Formula; Symmetry; Functional; Mean atomic volume [Å3/atom]
orthorhombic magnesium orthotitanate (Mg2TiO4); Imma, #74; PBEsol; 11